Calculated properties

| formula | symmetry | system | method | remark | result |
|---|---|---|---|---|---|
| Hf2Zr2Si3Ge | Pm, monoclinic | +1.2% (001) biaxial strain | SCAN | - | DOS near EF (about ±0.2 eV) 0.248 states/eV per atom |
| Ni3Sn2Sb2 | C2/m, monoclinic | +1% (100) biaxial strain | optB88-vdW | - | DOS near EF (about ±0.2 eV) 0.489 states/eV per atom; E_strain 1.592 meV atom⁻¹; average of the two in-plane principal stresses (tension taken as positive) 1.277 GPa |
| Sc3YN | Pm-3m, cubic | using the Sc3InN cell parameters | PBE | - | DOS near EF (about ±0.2 eV) 1.494 states/eV per atom; polarization-averaged intraband plasma energy 4.288 eV; product of resistivity and electron mean free path, averaged over directions 8.085 10⁻¹⁶ Ω m² |
| Al2Pb | Fm-3m | - | r2SCAN | doubtful | DOS near EF (about ±0.2 eV) 0.237 states/eV per atom |